Calculated properties

| crystal | space group | observed | theory | result |
|---|---|---|---|---|
| Sn2TeO7 | P-1 | - | r2SCAN+rVV10 | density 6.79 g/cm³; energy relative to the most stable decomposition products 42 meV per atom; cohesive energy 4.47 eV per atom |
| Pd2As3P | R-3 | - | r2SCAN meta-GGA | density 7.35 g/cm³; energy relative to the most stable decomposition products 38 meV per atom; cohesive energy 3.71 eV per atom; N(E_F) 0.11 per eV per atom |
| alpha-NaOH | - | density = 2.03 g/cm³ | r2SCAN+rVV10 | density 2.18 g/cm³; energy relative to the most stable decomposition products 14 meV per atom |
| metamunirite (VNaO₃) | - | density = 2.92 g/cm³ (β, metamunirite, calculated from unit cell, X-ray) | r2SCAN meta-GGA | density 2.96 g/cm³; cohesive energy 5.35 eV per atom |
| TiZr₃As₄ | Pm3̄m, #221 | - | r2SCAN+rVV10 | density 6.60 g/cm³; energy relative to the most stable decomposition products 104 meV per atom; cohesive energy 5.57 eV per atom; N(E_F) 0.60 per eV per atom |
| PbY₃B | Pm3̄m, #221 | - | r2SCAN meta-GGA | density 6.28 g/cm³; cohesive energy 4.83 eV per atom; N(E_F) 0.246 per eV per atom |
| MoWO₆ | Pnma, #62 | - | r2SCAN meta-GGA | density 5.40 g/cm³; energy relative to the most stable decomposition products 92 meV per atom; cohesive energy 5.93 eV per atom |
| Ir₃Ho₅ | P6₃/mcm, #193 | - | r2SCAN meta-GGA | density 12.87 g/cm³; energy relative to the most stable decomposition products 47 meV per atom; N(E_F) 0.54 per eV per atom |
| Re₂LuBC | Cmcm, #63 | - | r2SCAN meta-GGA | density 14.38 g/cm³; energy relative to the most stable decomposition products -6 meV per atom; cohesive energy 7.02 eV per atom; N(E_F) 0.30 per eV per atom |
| MgCN2 | R-3m | - | r2SCAN meta-GGA | density 2.46 g/cm³; energy relative to the most stable decomposition products -317 meV per atom; cohesive energy 5.48 eV per atom |
| PbPtS2 | Cmc21 | - | r2SCAN meta-GGA | density 7.72 g/cm³; cohesive energy 4.07 eV per atom |
| BaScSb | I4/mmm | - | DFT (PBE) | density 5.05 g/cm³; energy relative to the most stable decomposition products 50 meV per atom; cohesive energy 3.71 eV per atom; N(E_F) 0.91 per eV per atom |
| Ag₂Y | I4/mmm, #139 | - | r2SCAN meta-GGA | density 7.94 g/cm³; energy relative to the most stable decomposition products -39 meV per atom; cohesive energy 3.61 eV per atom; N(E_F) 0.38 per eV per atom |
| Nb₃ICl₆ | I4/mmm, #139 | - | r2SCAN+rVV10 | density 3.88 g/cm³; energy relative to the most stable decomposition products 63 meV per atom; cohesive energy 4.39 eV per atom |
| ZnW2O2S5 | C2 | - | r2SCAN+D4 | density 4.27 g/cm³; energy relative to the most stable decomposition products 317 meV per atom |
| AlVCo₂ | Fm3̄m, #225 | - | r2SCAN meta-GGA | density 6.95 g/cm³; energy relative to the most stable decomposition products -81 meV per atom; cohesive energy 4.87 eV per atom; N(E_F) 0.28 per eV per atom |
| SnInIr | F4̄3m, #216 | - | r2SCAN meta-GGA | density 11.07 g/cm³; cohesive energy 4.55 eV per atom; N(E_F) 0.497 per eV per atom |
| MgCa₂₆O₂₇ | Fm3̄m, #225 | - | r2SCAN+rVV10 | density 3.41 g/cm³; energy relative to the most stable decomposition products 14 meV per atom; cohesive energy 5.78 eV per atom |
| Ga₂SiO₅ | P1̄, #2 | - | DFT (PBEsol) | density 5.09 g/cm³ |
| AuRaAs | P6̄m2, #187 | - | r2SCAN+rVV10 | density 9.63 g/cm³; energy relative to the most stable decomposition products 8 meV per atom; cohesive energy 3.82 eV per atom; N(E_F) 0.04 per eV per atom |
| ZnLi₃RbO₃ | Cmme, #67 | - | r2SCAN meta-GGA | density 3.85 g/cm³; energy relative to the most stable decomposition products 37 meV per atom; cohesive energy 3.69 eV per atom |
| Pd₆P | P4/mmm, #123 | - | r2SCAN meta-GGA | density 10.61 g/cm³; energy relative to the most stable decomposition products 19 meV per atom; cohesive energy 4.31 eV per atom; N(E_F) 0.54 per eV per atom |
| AlGaPt | F4̄3m, #216 | - | r2SCAN meta-GGA | density 9.37 g/cm³; energy relative to the most stable decomposition products 7 meV per atom; cohesive energy 4.84 eV per atom; N(E_F) 0.36 per eV per atom |
| Bi2Mg3Cl12 | P312 | - | r2SCAN+rVV10 | density 3.61 g/cm³; energy relative to the most stable decomposition products 26 meV per atom; cohesive energy 3.27 eV per atom |